Computed values

| Formula | System | Method | Remark | Activation barrier from the separately adsorbed reactants [eV] |
|---|---|---|---|---|
| the reaction Rh(cod)(Cp)* + O* → Rh(cyclo[CH2CH2CHCHCH2CHCHCH])(Cp)* + OH* on Rh(100) | cod: 1,5-cyclooctadiene | rev-vdW-DF2 | this method missed its lab check; a lower path, on which other bonds change too, may exist | 1.57 |
| the reaction MoOF4* + Zn* → MoOF3* + ZnF* on Mo(110) precovered with 14.3 Zn per nm² | 1.12 nm² cell | rev-vdW-DF2 | this method missed its lab check on clean surfaces' barriers; the barrier may be too low, as DFT didn't follow the whole path; DFT didn't follow the whole path | 0.07 |
| the reaction cyclo[C(CH3)CH(O)CHCCH]* + O* → cyclo[C(CH3)CCCHCH(O)]* + OH* on Ir(100) | - | r²SCAN+rVV10//rev-vdW-DF2 | the same calculation in rev-vdW-DF2 missed its lab check | 1.39 |